Computed values

Br$_{2}$-induced oxidation in water of the Cd–Se linkage in a Cd(OH)(H$_{2}$O)$_{2}$–SeH cluster representing CdSe, 3 further explicit waters, etchant at 1 mol/L, multistep oxidation by r2SCAN-D4/SMD//B3LYP-D4 (remark: this method missed its lab check; the vibrations don't confirm a saddle; includes the metal's uptake of water; the metal may hold too few waters) -> Gibbs energy of the fifth transition state relative to the separated reactants (Cd-Se breaks, 25 °C) -113.5 kJ/mol